First-principles data

crystal  symmetry  case  method  remark  result  expt.
ZnIr₂Sn₂  P3̄m1, #164  -  DFT-r2SCAN  -  volume 18.1 Å³/atom  -
Ge3Si6C  Imm2  -  DFT-r2SCAN  -  density of states within about 0.4 eV of the Fermi level 0.051 states/eV per atom  -
CaZn2GaAl  Imm2  -  optB86b-vdW  doubtful: it includes the strain energy of another functional's geometry  energy of formation -0.36 eV/atom  -
ZrNi₂Al₅  I4/mmm, #139  (100) face, thickness t = 8.0 Å  DFT-r2SCAN  -  work function 4.43 eV  -
In₅Ga₃P₆Sb₂  Fmm2, #42  V_Sb⁰, 32-site supercell, all Δμ = 0 relative to the elemental phases  DFT-PBEsol  doubtful  defect formation energy 2.54 eV  -
Mo₂TaNb₃Al₂C₆  Pm, #6  -  BEEF-vdW  -  density of states within about 0.4 eV of the Fermi level 0.372 states/eV per atom  -
IrSF  P3m1, #156  nanosheet, thickness 1 layer  HSE06+D3(BJ)  -  calculated smallest direct gap 3.523 eV  -
W₃VS₇Se  P3m1, #156  Te_Se, site fraction 1/4  rVV10  -  substitution energy 0.98 eV  -
FePd₄Co₃Pt  Cm, #8  -  DFT-r2SCAN  -  net moment 1.24 μB/atom  -
2H-SnS2  P-3m1  Te substituting for Sn, 1 in 9  GW (G₀W₀@r2SCAN)  -  calculated widest gap near the Fermi level 1.848 eV; calculated gap between filled and empty levels 1.848 eV  undoped SnS2 (2H, P-3m1): band gap 2.2 eV (indirect)
In2AlAs3  P1  Ge substituting for In (site 1 of 4), 1 in 12  N12  -  calculated gap between filled and empty levels 0.000 eV  -
LaZnSi  P6₃/mmc, #194  In_Zn, site fraction 1/12  DFT-HSE06  -  substitution energy 0.18 eV  -